At the SevenNet-l3i5+D3(BJ) (machine-learned potential) level, a sheet of Ga2SeS in C2/m (1-layer slab) shows a cleavage energy E_cl of 0.30 J/m2.
At the DFT-LDA level, a neutral vacancy on the H sublattice (V_H) in α-magnesium hydride (supercell of 48 atoms) shows a computed largest E_g near the Fermi energy of 2.060 eV and a computed ε(lowest unoccupied) − ε(highest occupied) of 0.072 eV.
At the GGA-PBEsol level, Ge substituting for In in CuIn2O4 in I41/amd (1 in 8) shows an a-axis lattice constant of 6.264 angstrom, a unit-cell edge length c of 8.847 angstrom, an average bond length at the dopant site (6 nearest neighbors) of 1.952 angstrom and a change in average atomic volume of -1.927 %.
According to GGA-PBEsol, the (10-10) surface of Co2NiSi6 in P-3m1 (9.8 Å film) has a surface energy σ of 2.14 J/m2.
According to HSE06@PBE, Cd substituting for Zn in MgZnSiO4 in I212121 (1 in 4) has a computed largest E_g near the Fermi energy of 4.979 eV and a computed ε(lowest unoccupied) − ε(highest occupied) of 4.979 eV.
According to GGA-PBEsol, the (010) surface of SnGeO4 in P21/c (9.8 Å film) has a conduction band minimum below the vacuum level of 6.47 eV.
According to r²SCAN, a Bi dopant on a Ti site (Bi_Ti) (site 1 of 3) in NbTi3O8 in Pmm2 (1/6 substitution) has an energy of substitution of 5.24 eV.
At the MACE-MPA-0 (machine-learned potential) level, TiInO3 in R3c shows a volume per atom of 11.8 Å³ per atom.
At the GGA-PBE level, the Si2GeSn(11-20) surface in P3m1 (H-terminated 6.2 Å slab) shows an E_vac − E_VBM of 5.09 eV.
According to HSE06@PBE, a sheet of indium monotelluride in R3m (3L) (remark: doubtful) has a conduction band minimum below the vacuum level of 3.87 eV.
At the PBE0 level, Ti substituting for Sb in NaLiSbNbO6 in R3 (1 in 4) shows a computed ε(lowest unoccupied) − ε(highest occupied) of 0.000 eV.
At the r2SCAN+rVV10 level, Ni substituting for Fe in Co2FeSi in Fm-3m (1 in 8) shows a net spin magnetic moment per cell of 42.66 μ_B and a largest on-site spin moment of 3.008 μ_B.